First-principles data

According to PET-OMat-S (machine-learned potential), Al1 N2 W1 (P3m1, trigonal) has a shear modulus (Hill average) of 87.93 GPa, a Young's modulus (Hill average) of 234.5 GPa, an elastic constant C11 of 333.7 GPa, an elastic constant C12 of 184.9 GPa, an elastic constant C13 of 149.6 GPa and an elastic constant C33 of 495.7 GPa.
According to GGA-PBEsol, RbN3 (rubidium azide) (R-3m, rhombohedral) has a shear modulus (Hill average) of 3.89 GPa, a Young's modulus (Hill average) of 10.79 GPa, an elastic constant C11 of 19.56 GPa, an elastic constant C12 of 9.47 GPa and an elastic constant C13 of 14.44 GPa.